La2Y3SbO8I2 (#107) / HSE / energy of mixing ΔE_mix (reference states: LaY2O4I and LaSb2O4I, both in space group P4/mmm): -35.62 meV atom⁻¹